Calculated properties

compound  symmetry  functional  lattice constant a [Å]  lattice constant b [Å]  lattice constant c [Å]  density [g/cm³]  mean distance to the nearest neighbour [Å]
WVO4  Cmmm  GGA-PBE  6.634  6.846  2.856  7.651  1.964